At the HSE level, In2AuAg in P-3m1 (with the lattice vectors of PdAuIn2) shows a calculated energy gap of 0.00 eV.
At the HSE06+D3(BJ) level, HfSeS in P3m1 shows a calculated energy gap of 1.44 eV.
At the MS-PBEl level, Ba4Zn in I4/mmm shows a calculated energy gap of 0.00 eV.
At the HSE level, AuMoZrHf in P4mm (with the lattice vectors of HfZrMoRh) shows a calculated energy gap of 0.00 eV.